PBE+D3(BJ) gives a freestanding sheet of ordered InSe0.5S0.5 (R3m) (3-layer slab) (remark: doubtful) an electron affinity (EA) of 5.04 eV.

DFT (PBEsol) gives a (001) surface slab of MgS (approximately 10 Å thick, with Sn on the outermost Mg sites) an electron affinity (EA) of 3.66 eV.

PW91 gives a (11-20)-oriented CdHgSeTe surface (R3m) (thickness t = 6.8 Å) an electron affinity (EA) of 3.92 eV.

DFT (PBE) predicts that a (100)-oriented surface of rutile (TiO2) (thickness t = 9.2 Å) has an electron affinity (EA) of 5.34 eV. Experiment gives TiO2 (rutile, P42/mnm) an electron affinity of 3.9 eV (approximate).